{"formula": "MnCo4Ni3", "sg": "P-4m2", "case": "uniaxially strained by +2% along [001]", "xc": "MEAM (force field)", "volume per atom [A^3/atom]": 11.2}
{"formula": "2H-niobium(IV) selenide", "xc": "r2SCAN+rVV10", "density of electronic states g(E) within roughly 0.2 eV on either side of the Fermi level [states/eV per atom]": 0.927}
{"formula": "ordered Ga0.5Al0.5Sb", "sg": "P3m1", "case": "uniaxially strained by +1.5% along [11-20]", "xc": "PBE0@PBE", "calculated bandgap [eV]": 1.44}
{"formula": "SiP2O7", "sg": "P63/m", "case": "+3% biaxial strain in the (0001) plane", "xc": "LDA", "wavenumber of the lowest-lying optical phonon at the Brillouin zone centre (negative if imaginary) [cm-1]": 76.45}